## α-Al2O3 (R-3c), Nb at the Al position (NbAl), charge +1, spin 1/2, about C1 symmetry, nucleus: Al with 6 O at 1.84 to 1.98 Å, 3.29 Å from the atom with the most spin
r2SCAN on HSE06 geometries results
²⁷Al quadrupolar coupling constant: 2.23 MHz
net spin within the atom's Voronoi cell: 0.005 electrons

## wurtzite AlN (P63mc), Pd on Al's site, charge -2, spin 1/2, about Cs symmetry, nucleus: Al with 4 N at 1.82 to 1.92 Å, 3.09 Å from the atom with the most spin
DD-PBE0 on HSE06 geometries results
²⁷Al quadrupolar coupling constant: -6.85 MHz
net spin within the atom's Voronoi cell: 0.004 electrons